Computed values

compound & system & functional & remark & log10 of the site-normalised net rate (s⁻¹) at 150 °C, parallel reactions not considered & log10 of the site-normalised net rate (s⁻¹) at 250 °C, parallel reactions not considered & log10 of the site-normalised net rate (s⁻¹) at 350 °C, parallel reactions not considered \\
\hline
amorphous SiO2 with 4.1 OH per nm² & reaction [C2H3O2]* + Mo(CO)6 → [C2H3O2]Mo(CO)5* + CO at a full inhibitor layer of acetic acid (bound by AcOH + OH* → C2H3O2* + H2O; 3.4 per nm²), 1.45 nm² cell, gas at 10 Pa & transition-state theory on HSE06-D3(BJ)//r²SCAN+rVV10 & not checked against measurements; from a constrained structure, not a true saddle; one patch of a glass that a learned potential made; the slab has a lower form; with estimated vibrations & -10.0 & -8.1 & -6.8 \\